HISS gives a substitutional chlorine impurity (Cl_O) in low-density (4.75 g cm⁻³) amorphous InGaZnO4 (original site bonds O–Ga 1.83 Å, O–Zn 2.00 Å, O–In 2.06 Å, EF = E_CBM, chemical potentials from ½Cl2 and ½O2) (remark: a learned potential made the glass; not checked against measurements; one site in one model) a charged-state formation energy (q = +1) of 2.18 eV. rev-vdW-DF2 gives CCCCC adspecies on the Si-terminated (011) surface of PtSi (cell axes b < a < c) (remark: this method missed its lab check) a formation energy w.r.t. CH4(g) + H2(g) of 10.26 eV. RPBE//rev-vdW-DF2 predicts that SiHN(CH3)2/ScSi(010) (Sc/Si-terminated, axis convention c < a < b) (remark: the same calculation in rev-vdW-DF2 missed its lab check; the program warned about an electronic state) has a formation energy with CH4(g), NH3(g), SiH4(g) and H2(g) as reference species of 1.67 eV. rev-vdW-DF2 predicts that c-C(CH3)CH2CH2CH2CH2/Ru(0001) (remark: this method missed its lab check) has a formation energy w.r.t. CH4(g) + H2(g) of 3.86 eV. rev-vdW-DF2 predicts that CH2C(O)O_ads on rhodium (211) (remark: this method missed its lab check) has a ΔE_form with CH4, H2O and H2 gases as the energy reference of 1.88 eV. r²SCAN predicts that interstitial F in amorphous Ga-Zn oxide (Ga:Zn = 1:2) (at a site where it rests at charge -1 as a fluoride ion, with F bonded to Zn at 1.99 Å, Ga at 2.01 Å, Zn at 2.12 Å, Fermi level at the conduction band minimum, against ½F2) (remark: a learned potential made the glass; not checked against measurements; one site in one model) has a charged-state formation energy (q = -1) of -3.25 eV. RPBE//rev-vdW-DF2 gives CF3C(O)CCO_ads on iridium (211) (remark: the same calculation in rev-vdW-DF2 missed its lab check) a formation energy with H2O(g), CH4(g), HF(g) and H2(g) as reference species of 8.38 eV. optB88-vdW//rev-vdW-DF2 gives adsorbed CH2CCHCCH2 on Al/Rh-terminated RhAl(110) (remark: the same calculation in rev-vdW-DF2 missed its lab check) a formation energy w.r.t. CH4(g) + H2(g) of 5.33 eV. optB88-vdW//rev-vdW-DF2 gives CCO_ads on nickel (111) (remark: the same calculation in rev-vdW-DF2 missed its lab check) a ΔE_form with CH4, H2O and H2 gases as the energy reference of 2.93 eV. r2SCAN+rVV10//rev-vdW-DF2 predicts that Mo(C6H6)(NH2)/β-Mo2N(001) (mixed Mo/N termination) (remark: the same calculation in rev-vdW-DF2 missed its lab check) has a formation energy w.r.t. Mo(s) + CH4(g) + NH3(g) + H2(g) of 5.34 eV. RPBE//rev-vdW-DF2 gives CH3CHCH adsorbed on the (110) facet of Al3Ti with Al as the terminating layer (remark: the same calculation in rev-vdW-DF2 missed its lab check) a formation energy w.r.t. CH4(g) + H2(g) of 3.59 eV. RPBE//rev-vdW-DF2 gives CH2CHCH2_ads on cobalt (0001) (remark: the same calculation in rev-vdW-DF2 missed its lab check) a formation energy w.r.t. CH4(g) + H2(g) of 3.33 eV. HSE06 (relaxed in HSE06) predicts that one absorbed water molecule (undissociated or split into a hydroxyl pair) in an amorphous oxide with cation ratio In:Ga:Zn = 4:1:1 (at a site beside a void where it rests at charge 0 as two hydroxyls, with O bonded to Ga at 1.86 Å, In at 2.19 Å, and O bonded to Zn at 2.10 Å, In at 2.25 Å, In at 2.27 Å, Fermi level at the conduction band minimum, against water vapour) (remark: a learned potential made the glass; not checked against measurements, and a related check on crystals missed; without dispersion; one site in one model) has a charged-state formation energy (q = 0) of -0.73 eV. HISS gives O vacancy in the vicinity of the a-Al2O3/a-ZrO2 interface (0.5 Å deep in a-Al2O3 from interface 2, bonded to 2 Al and 1 Zr, for EF at the valence band edge of a-ZrO2 and O2 molecules as the reservoir) (remark: one site in one model; not checked against measurements) a ΔHf (q = +1) of 2.13 eV and a ΔHf (q = 0) of 5.82 eV. rev-vdW-DF2 predicts that Al(CH3)2 adsorbed on Al/Sc-terminated Al3Sc(111) precovered with 16.4 Al per nm² (1.16 nm² cell) (remark: this method missed its lab check on clean surfaces; the surface itself rearranges; the layer rearranges into a lower form than its reference; an adsorbed state may be short-lived) has a formation energy relative to Al(s), CH4(g) and H2(g) of 0.79 eV and a shift in adsorption energy vs. the clean surface (positive if weaker) of 0.50 eV. RPBE//rev-vdW-DF2 predicts that Co(CH2CHCH2)(CO) adsorbed on (100)-oriented CoSi with Co/Si termination after predeposition of 12.8 Si atoms/nm² (1.17 nm² surface supercell) (remark: the same calculation in rev-vdW-DF2 missed its lab check on clean surfaces) has a formation energy w.r.t. Co(s) + CH4(g) + H2O(g) + H2(g) of 4.55 eV and a shift in adsorption energy vs. the clean surface (positive if weaker) of -0.06 eV. HISS predicts that a near-interface hydrogen interstitial in SiO2/Si(001) model 3 (5.6 Å into the amorphous SiO2 from interface 1, bonded to 1 O at charge +1, bonded to 1 Si at charge -1, Fermi level at the VBM of Si, against H2 molecules) (remark: one site in one model; a lower state of another sort isn't counted; not checked against measurements) has a ΔHf (q = 0) of 2.44 eV. RPBE//rev-vdW-DF2 predicts that SiI2N(C(CH3)(NCH3))(CH3) adsorbed on Ru/Si-terminated CsCl-type RuSi(110) (remark: the same calculation in rev-vdW-DF2 missed its lab check) has a formation energy referenced to gas-phase CH4, NH3, SiH4, HI and H2 of 3.28 eV. HISS gives interstitial O in amorphous In-Ga-Zn oxide (In:Ga:Zn = 3:1:1) (at a site where it rests at charge 0 as a peroxide ion, with O bonded to Ga at 1.97 Å, In at 2.19 Å, and O bonded to Zn at 2.01 Å, In at 2.20 Å, Fermi level at the conduction band minimum, against ½O2) (remark: a learned potential made the glass; not checked against measurements, and a related check on crystals missed; one site in one model) a charged-state formation energy (q = 0) of 0.76 eV and a charged-state formation energy (q = -2) of -0.61 eV. HSE gives N on O's site in amorphous In-Zn oxide (In:Zn = 1:2) (at an O site originally bonded to Zn at 2.00 Å, In at 2.08 Å, Zn at 2.09 Å, In at 2.09 Å, Fermi level at the conduction band minimum, against ½N2 and ½O2) (remark: a learned potential made the glass; not checked against measurements, and a related check on crystals missed; one site in one model; may include the glass's own relaxation) a charged-state formation energy (q = +1) of 4.72 eV and a charged-state formation energy (q = -1) of 4.04 eV. r2SCAN+rVV10//rev-vdW-DF2 gives SiBr2I adsorbed on the (110) facet of Mo3Si with Si as the terminating layer (remark: the same calculation in rev-vdW-DF2 missed its lab check) a formation energy with HBr(g), SiH4(g), HI(g) and H2(g) as reference species of -4.18 eV. rev-vdW-DF2 predicts that Mo(321) slab with adsorbed atomic H (remark: this method missed its lab check) has a H2(g)-referenced formation energy of -0.77 eV. RPBE//rev-vdW-DF2 gives AlFI adsorbed on the (110) facet of Al3Ta with Al as the terminating layer (remark: the same calculation in rev-vdW-DF2 missed its lab check) a formation energy w.r.t. Al(s) + HF(g) + HI(g) + H2(g) of -2.86 eV. optB88-vdW//rev-vdW-DF2 predicts that SiHOC(CH3)(CHC(CH3)(O)) adsorbed on Si-terminated MnP-type RhSi(011) (axes b < a < c) (remark: the same calculation in rev-vdW-DF2 missed its lab check) has a formation energy with CH4(g), H2O(g), SiH4(g) and H2(g) as reference species of 1.95 eV. r²SCAN predicts that F interstitial in amorphous In-Zn-O (In:Zn = 1:1) (fluoride site at q = -1, bond lengths F–In 2.15 Å and F–Zn 2.22 Å, EF at the CBM, referenced to ½F2) (remark: a learned potential made the glass; not checked against measurements; one site in one model) has a charged-state formation energy (q = -1) of -2.90 eV. RPBE//rev-vdW-DF2 predicts that N(CH3)2 on Ni-terminated delta-Ni2Si(100) (axes b < a < c) (remark: the same calculation in rev-vdW-DF2 missed its lab check) has a ΔE_form with CH4, NH3 and H2 gases as the energy reference of 2.21 eV. optB88-vdW//rev-vdW-DF2 predicts that CHCCH adsorbed on the Si-terminated CoSi2(111) surface precovered with 16.1 Si atoms/nm² (1.12 nm² surface supercell) (remark: the same calculation in rev-vdW-DF2 missed its lab check on clean surfaces) has a formation energy w.r.t. CH4(g) + H2(g) of 4.35 eV and a shift in adsorption energy vs. the clean surface (positive if weaker) of 0.08 eV. rev-vdW-DF2 gives c-[C(CHC)CCCHCH] adsorbed on RuAl(100) with Al termination (remark: this method missed its lab check) a formation energy w.r.t. CH4(g) + H2(g) of 9.32 eV. r²SCAN gives O vacancy in the vicinity of the a-InGaZnO4/a-SiO2 interface (d = 1.3 Å from interface 1 into a-InGaZnO4, first shell 1 Ga / 2 In, EF = EV (a-InGaZnO4), μ ref. O2 molecule) (remark: one site in one model; not converged with the cell's size; a lower structure may be missing; not checked against measurements) a ΔHf (q = +2) of -0.02 eV. r2SCAN+rVV10//rev-vdW-DF2 predicts that a HCO surface species on C54-TiSi2(131) with Si and Ti in the outermost layer (axis lengths a < b < c) (remark: the same calculation in rev-vdW-DF2 missed its lab check) has a ΔE_form with CH4, H2O and H2 gases as the energy reference of 0.55 eV. HISS gives interstitial molecular N2 in amorphous In-Ga-Zn-O with In:Ga:Zn of 4:2:3 (at a site beside a void where it rests at charge 0 as an N2 molecule, with N bonded to Zn at 2.42 Å, and N bonded to Zn at 2.27 Å, Fermi level at the conduction band minimum, against N2 gas) (remark: a learned potential made the glass; not checked against measurements; without dispersion; one site in one model) a charged-state formation energy (q = 0) of 1.52 eV. r2SCAN+rVV10//rev-vdW-DF2 gives Hf(HN(CH3)2)(N(CH3)2)2(NH) adsorbed on Hf/N-terminated HfN(100) (remark: the same calculation in rev-vdW-DF2 missed its lab check; the program warned about an electronic state) a formation energy w.r.t. Hf(s) + CH4(g) + NH3(g) + H2(g) of 0.22 eV.